Simulation summary

At the rev-vdW-DF2 level, the reaction BH3* → BH2* + H* on Ru(0001) precovered with 6.9 Cl per nm² (1.02 nm² cell) (remark: not checked against measurements) shows an energy change of the surface reaction, each species adsorbed on its own of -0.32 eV.

At the HSE06 level, substitutional Co on the Si site in 3C-SiC (3C polytype, charge 0, spin 1/2, about Cs symmetry, nucleus: Si with 4 C at 1.88 to 1.90 Å, 3.08 Å from the atom with the most spin, mean of 2 alike, the lower in isotropic coupling's size of 2 such) shows a spin density integrated over the atom's Voronoi cell of -0.001 electrons, an integrated s spin density inside the atomic PAW sphere of 0.001 electrons, a p-orbital spin population in the atom's PAW sphere of 0.001 electrons and an atomic d spin population ρ_d (PAW sphere) of -0.003 electrons.

At the r²SCAN+rVV10//rev-vdW-DF2 level, the reaction SiI2N(C(CH3)(NCH3))(CH3)* ⟶ SiIN(C(CH3)(NCH3))(CH3)* + I* on a NiSi(010) slab terminated by Ni and Si (cell axes ordered b < a < c) (remark: the same calculation in rev-vdW-DF2 missed its lab check) shows a forward barrier E_a,fwd, referenced to the adsorbed reactant of 0.05 eV.

At the ωB97M-V/SMD//B3LYP-D4 level, the aqueous cleavage of the Si-O bond of Si(CH=CH2)(CH3)2-OSiH3 (a cluster model of a silylated oxide or low-k film) by F⁻ (with 3 extra explicit water molecules and 1 M etchant, via an associative route) (remark: this method missed its lab check) shows a reactant-complex free energy at 25 °C, referenced to the free reactants of 35.1 kJ mol⁻¹, a G(TS1) − G(separated reactants) for Si–F formation at 25 °C of 82.8 kJ mol⁻¹, a free energy of the adduct intermediate relative to the isolated reactants at 25 °C of 68.2 kJ mol⁻¹, a ΔG of TS2 vs. separated reactants (Si–O cleavage, 25 °C) of 73.6 kJ mol⁻¹ and a relative free energy of the product complex (PC) at 25 °C, with the sum of the isolated reactants set to zero of 55.5 kJ mol⁻¹.

According to r2SCAN, a Zn atom (with a share of the trapped electrons; neighbours O at 1.92, 1.92 and 2.33 Å; nearest metal Zn at 2.45 Å; 4.58 Å from the defect) at interstitial H (charge -1; as a hydroxyl; nearest metals Zn at 2.4 Å, Ga at 2.4 Å, Zn at 2.5 Å, Zn at 2.6 Å and Ga at 2.6 Å) in amorphous oxide with a metal composition of In:Ga:Zn = 1:3:6 (remark: not checked against measurements; a learned potential made the glass; metals trap two of the electrons, and in HSE06 such forms are almost never as stable as charge +1; includes a lasting rearrangement of the glass; without the cell's charged background, about 0.2 eV higher per unit of positive charge; with the core hole its sign may differ) has a Zn 1s BE shift (initial state only) vs. mean Zn BE of the defect-free film of 0.75 eV and an initial-state ΔBE(Zn 1s) vs. the same atom without the defect of 0.75 eV.

At the r2SCAN level, a Zn atom (bonded to 4 O; 4.00 Å from the defect) at an O vacancy (charge 0; the missing O was bonded to 2 In, 1 Ga and 1 Zn; nearest metals In at 1.7 Å, Ga at 1.8 Å, In at 2.7 Å, Zn at 2.7 Å and Ga at 3.6 Å) in amorphous oxide with a metal composition of In:Ga:Zn = 3:1:2 (remark: such values missed their lab check; a learned potential made the glass) shows a ⁶⁷Zn quadrupole coupling constant (C_Q) of -13.7 MHz and a η_Q of 0.69.

According to DD-PBE0 on r²SCAN geometries, an interstitial W impurity in a-Si:H with hydrogen concentration of 10 at.% (q = +1, midgap Fermi level, mean over the most stable site in each supercell) (remark: not checked against measurements; a learned potential made the glass; charge or spin leaves the guest in some cells) has a solution energy relative to a free W atom of -7.67 eV.

At the r²SCAN-D4//ωB97X-D3(BJ) level, the vapor-phase conversion of MoOCl4 and GeH4 into MoH(O)Cl3 and GeH3Cl by exchange of ligands (remark: not checked against measurements) shows a ΔH of reaction at 298 K of 3.1 kJ mol⁻¹.

According to r²SCAN+rVV10, the reaction O-SnCl3* + NH3 → O-SnCl2(NH2)* + HCl (co-reactant's ligand exchange; following O-H* + SnCl4 → O-SnCl3* + HCl; the grafted Sn is bonded to one O of the surface) on hydroxylated α-cristobalite SiO2(101) (single silanols, 4.9 OH/nm²) (cell area 1.63 nm²) (remark: this method missed its lab check on barriers; a lower path may exist) has a reaction barrier with respect to the adsorbed initial state of 1.40 eV, a transition-state energy relative to the separated reactants of 0.06 eV, a transition-state energy relative to the adsorbed products of 0.02 eV and an overall barrier for reaction and desorption, taken as the largest uphill energy difference from any earlier to any later state of 1.90 eV.

At the HSE06 level, the Ni interstitial in α-Al2O3 (charge +2, spin 1, about S6 symmetry, nucleus: Al with 6 O at 1.82 to 1.98 Å and 1 Ni at 2.24 Å, 2.24 Å from the atom with the most spin, mean of 2 alike) (remark: the isotropic part lacks core polarization) shows an a_iso(²⁷Al) of -5.38 MHz and a ²⁷Al anisotropic hyperfine constant b (A∥ = a + 2b) of 1.11 MHz.

According to r²SCAN on HSE06 geometries, Li on Ga's site next to a vacancy of O in β-Ga2O3 in C2/m (charge +2, spin 1, on the Ga site with 4 O at a mean 1.84 Å and the O site with 3 Ga at a mean 1.91 Å, about Cs symmetry, nucleus: O with 1 Li at 1.84 Å and 2 Ga at 1.89 to 2.02 Å, with the most spin, mean of 2 alike) has a quadrupolar coupling constant χ of oxygen-17 of -10.3 MHz and a spin density integrated over the atom's Voronoi cell of 0.721 electrons.

At the LC-ωPBE-D3(BJ)/SMD//B3LYP-D4 level, Si–O bond cleavage in SiF3-OSi(OH)3 (a cluster model of SiO2) by F⁻ in aqueous solution (with 4 extra explicit water molecules and 1 M etchant, via an associative route) (remark: this method missed its lab check; the change with temperature is unreliable) shows a decadic logarithm of the Eyring–Polanyi rate per bond in s⁻¹ at 80 °C with etchant at 1 mol dm⁻³ of 7.1.

According to rev-vdW-DF2, *N2O → *N2 + *O on CH2CHCH2*-precovered Rh(111), 3.0 CH2CHCH2* nm⁻² (supercell area of 1.01 nm²) (remark: this method missed its lab check on clean surfaces' barriers; no saddle was found on the path; the top lies below the separated reactants or products) has a forward barrier on the proposed reaction coordinate, measured from the adsorbed reactant of -0.01 eV, a maximum energy along the proposed path relative to the separately adsorbed products of 2.34 eV, an E_max(proposed path) − E(gas-phase reactant) of -0.75 eV and a change in peak energy of the proposed reaction pathway from the clean surface, both referenced to the gas phase of -0.35 eV.

According to BEEF-vdW on rescaled rev-vdW-DF2 geometries, the nitrogen atom adsorbed on the (0001) surface of titanium (lowest-energy site at a coverage of 1.9 N/nm²) (remark: the same calculation in rev-vdW-DF2 missed its lab check on pure metals; magnetic, but relaxed without spin) has an adsorption energy of N relative to gas-phase NH3 − 3/2 H2 (negative = exothermic) of -1.96 eV.

At the G0W0@ωB97X-D3(BJ)//ωB97X-D3(BJ) level, gaseous TaS (name: tantalum monosulfide) (remark: not checked against measurements; a ground state's spin is unsure) shows a binding energy of occupied level 1, counted from the highest, with levels of like energy grouped of 7.4 eV, a binding energy of occupied level 2, counted from the highest, with levels of like energy grouped of 7.8 eV, a binding energy of occupied level 3, counted from the highest, with levels of like energy grouped of 8.1 eV, a binding energy of occupied level 4, counted from the highest, with levels of like energy grouped of 10.2 eV, a binding energy of occupied level 5, counted from the highest, with levels of like energy grouped of 11.1 eV and a binding energy of occupied level 6, counted from the highest, with levels of like energy grouped of 20.2 eV.

According to r2SCAN, an O atom (bonded to 1 In, 1 Ga and 1 Zn; to 1 In, 2 Ga and 1 Zn without the defect; 2.19 Å from the defect) at an O vacancy holding one H (charge +1; as H on metal; the missing O was bonded to 1 In and 2 Ga; nearest metals Ga at 1.7 Å, Ga at 2.2 Å, In at 2.3 Å, In at 3.0 Å and Zn at 3.4 Å) in amorphous In-Ga-Zn oxide (In:Ga:Zn = 2:1:1) (remark: not checked against measurements; a learned potential made the glass; without the cell's charged background, about 0.2 eV higher per unit of positive charge; with the core hole its sign may differ) has an O 1s BE shift (initial state only) vs. mean O BE of the defect-free film of -0.08 eV and an initial-state ΔBE(O 1s) vs. the same atom without the defect of -0.22 eV.

According to ωB97M-V/C-PCM//B3LYP-D4, the oxidation of the Si–Si bond in the silicon cluster model SiF3–Si(OH)3 by aqueous peracetic acid (multistep oxidation in 1 M etchant with 3 extra explicit solvent waters) (remark: this method missed its lab check) has a reactant-complex free energy at 25 °C, referenced to the free reactants of 9.4 kJ mol⁻¹, a Gibbs free energy of the first transition state (Si-O bond formation and H transfer) relative to the separated reactants at 25 °C of 33.7 kJ mol⁻¹, a free energy of the adduct intermediate relative to the isolated reactants at 25 °C of 20.1 kJ mol⁻¹, a G(TS2) − G(separated reactants) for Si–O bond making, Si–Si and O–O bond breaking and H transfer at 25 °C of 44.5 kJ mol⁻¹ and a relative free energy of the product complex (PC) at 25 °C, with the sum of the isolated reactants set to zero of -570.2 kJ mol⁻¹.

At the r²SCAN+rVV10 level, FE Hf0.5Zr0.5O2(111) (Pca2_1) between (111)-oriented platinum plates with no voltage across them (6 cation planes thick, ordered alloy, fcc Pt strained to fit the film, abrupt single-domain model, polarization counted from cubic fluorite, with Y in place of all the outermost cations and 1/2 O removed for each outermost cation at its top interface, polarized away from the top interface, planes counted from the interface that the polarization points away from) (remark: not checked against measurements) shows a mean net Bader charge on the cations of cation layer 1 of 2.16 e, a mean net Bader charge on the cations of cation layer 2 of 2.67 e, a mean net Bader charge on the cations of cation layer 3 of 2.67 e, a mean net Bader charge on the cations of cation layer 4 of 2.67 e, a mean net Bader charge on the cations of cation layer 5 of 2.67 e and a mean net Bader charge on the cations of cation layer 6 of 2.58 e.

According to PBEsol on rescaled r²SCAN geometries, the Mn_Cu + F_i defect complex in CuAl2 in #140 (θ-phase, 96 lattice sites per supercell, pair distance 3.31 Å, sharing 1 host neighbour, F sitting next to 2 Al atoms) (remark: not checked against measurements; the functionals find different magnetic states) has an E_bind (> 0 attractive, < 0 repulsive) of 0.002 eV.

At the CCSD(T)//ωB97X-D3(BJ) level, the gas-phase dissociation SiMe3(OtBu) → SiMe2(OtBu) + CH3 (remark: not checked against measurements) shows a ΔE_diss(0 K) of 3.96 eV.

At the LAK ΔSCF on r²SCAN geometries level, a Ga atom (neighbours O at 1.88, 1.90 and 1.90 Å; H at 1.53 Å; nearest metal Ga at 3.06 Å; 1.53 Å from the defect) at interstitial H (charge -1; as H on metal; nearest metals Ga at 1.5 Å, Ga at 2.4 Å, Ga at 2.8 Å, Ga at 3.1 Å and Ga at 3.3 Å) in amorphous oxide with a metal composition of In:Ga:Zn = 2:3:1 (remark: not checked against measurements; a learned potential made the glass; usually not the lowest form at this charge; includes a lasting rearrangement of the glass; without the cell's charged background, about 0.2 eV higher per unit of positive charge) shows a Ga 2p core-level binding energy shift relative to the Ga average in the defect-free film of -0.05 eV.

According to r²SCAN+rVV10//rev-vdW-DF2, HfCp2(NH)Cl2 adsorbed on Hf/N-terminated HfN(100) (remark: the same calculation in rev-vdW-DF2 missed its lab check) has a formation energy relative to Hf(s), CH4(g), HCl(g), NH3(g) and H2(g) of 3.85 eV.

At the PBEsol level, diffusion of the interstitial F along the (113) twin boundary in C54 TiSi2 (with a the shortest axis and c the longest) (remark: not checked against measurements; some host atoms leave their sites in the lowest form) shows an E_seg relative to the same defect in bulk TiSi2 (negative = bound) of -2.31 eV.

According to r²SCAN on r²SCAN+rVV10 geometries, a t-HfO2 (112) slab in vacuum (P42/nmc, 8 cation layers) (indexed with a = 3.6 Å, b = 3.6 Å, c = 5.2 Å, coverage of 1 NH3 per 36 Å² on each surface) (remark: not checked against measurements; it may have no barrier to the lower form; sensitive to the arrangement of H; only metastable) has an absolute electrostatic potential energy difference between the vacuum regions on either side of the slab of 0.08 eV.

At the RPBE-D3(0) on r²SCAN+rVV10 geometries level, a single S atom on freestanding graphene with a pore formed by removing one C₆ ring and replacing the 6 edge atoms with O (remark: barely checked against measurements) shows a relative stability vs an adatom on the pristine sheet at the deepest site (negative = more stable) of -1.10 eV.

At the PBEsol on rescaled r²SCAN geometries level, the V_Al–Br complex in Al3Sc in #221 (remark: not checked against measurements) shows a log₁₀ c_v for 50% Br trapping at 100 °C (c_v in vacancies per host atom) of -54.1, a log₁₀ c_v for 50% Br trapping at 400 °C (c_v in vacancies per host atom) of -30.1 and a log₁₀ c_v for 50% Br trapping at 800 °C (c_v in vacancies per host atom) of -18.9.

According to r2SCAN, an interstitial H atom near the interface of Al0.25Ga0.75As strained in-plane to GaAs(001) (z = 7.0 Å into GaAs from interface 2, at charge +1 1 As and 1 Ga neighbours, at charge -1 1 Ga neighbours) (remark: one site in one model; one charge is only metastable; the same calculation in HSE06 missed its lab check) has a thermodynamic charge-state transition energy (+1/0) from the valence band top of GaAs of 0.96 eV.

At the r2SCAN level, an O atom (bonded to 2 In and 2 Zn; 3.08 Å from the defect) at an O vacancy holding one H (charge -1; as H on metal; the missing O was bonded to 2 In and 2 Zn; nearest metals Zn at 1.5 Å, In at 1.7 Å, Zn at 2.1 Å, In at 2.5 Å and In at 3.5 Å) in amorphous oxide with a metal composition of In:Ga:Zn = 2:1:3 (remark: not checked against measurements; a learned potential made the glass; it may ionize in a larger cell; metals trap two of the electrons, and in HSE06 such forms are almost never as stable as charge +1; without the cell's charged background, about 0.2 eV higher per unit of positive charge; with the core hole its sign may differ) shows an O 1s BE shift (initial state only) vs. mean O BE of the defect-free film of -0.29 eV and an initial-state ΔBE(O 1s) vs. the same atom without the defect of -0.08 eV.

At the optB88-vdW//rev-vdW-DF2 level, the reaction CN* → C* + N* on Sc/Si-terminated ScSi(010) (axes c < a < b) (remark: not checked against measurements) shows an energy change of the surface reaction, each species adsorbed on its own of 0.96 eV.

According to RPBE//rev-vdW-DF2, the elementary step Si2H6(ads) → SiH3SiH2(ads) + H(ads) on CsCl-structured RuSi(110) terminated by both Ru and Si, at CO precoverage of 6.2 nm⁻² (supercell area of 0.97 nm²) (remark: the saddle has no imaginary mode on a rigid slab; the top lies below the separated reactants or products) has a reverse activation barrier from the separately adsorbed products of 0.70 eV.

At the r2SCAN level, Au substituting for W in amorphous W39Si23N38 (site average) (remark: not checked against measurements; a learned potential made the glass; only 1 site gave a value; sites were chosen for an easy hop of the host's atom) shows a binding energy with an adjacent tungsten vacancy, positive when binding is favorable of 1.37 eV and an activation energy of the vacancy hop relative to that of W itself (difference in barriers minus vacancy binding) of -1.64 eV.

According to r2SCAN, N on Se's site next to P on Se's site in 2H-WSe2 in P63/mmc (2H polytype, at the measured lattice, charge 0, C1 symmetry, local vibrational mode: the 2nd highest of 7) has a Δω_harm (¹⁴N → ¹⁵N at the defect N) of -19.0 cm^-1.